DFT results

DFT (r2SCAN) run on orthorhombic lithium gallium diselenide finished: elastic shear modulus = 19.4 GPa, modulus of elasticity = 49.9 GPa, Poisson's ratio ν = 0.29, mass density = 4.15 g cm⁻³, bulk modulus B = 38.6 GPa, universal anisotropy factor AU = 0.24 [measured: density 4.24 g/cm³ (single crystal, calculated from X-ray cell)]
DFT (r2SCAN) run on GdRh4B4 (space group P42/nmc) finished: elastic shear modulus = 102 GPa, modulus of elasticity = 268 GPa, Poisson's ratio ν = 0.32, mass density = 9.66 g cm⁻³, bulk modulus B = 241 GPa, universal anisotropy factor AU = 0.43